Computed values

Fe3Pd12Al in P4/mmm, #123; r2SCAN; Fe 3d orbital occupancy per atom 6.3; Fe 3d-band center vs. E_F (occupied states) -4.07 eV; Pd 4d orbital occupancy per atom 9.3; Pd 4d-band center vs. E_F (occupied states) -2.94 eV; Al 3p orbital occupancy per atom 2.0; Al 3p-band center vs. E_F (occupied states) -3.94 eV
Rb2YNp3O12 in P-1, #2; r²SCAN+U; Rb 4p orbital occupancy per atom 6.0; mean energy of the filled rubidium 4p states measured from the valence band edge -9.59 eV; Y 4d orbital occupancy per atom 1.1; mean energy of the filled yttrium 4d states measured from the valence band edge -2.86 eV; Np 6d orbital occupancy per atom 1.7; mean energy of the filled neptunium 6d states measured from the valence band edge -3.24 eV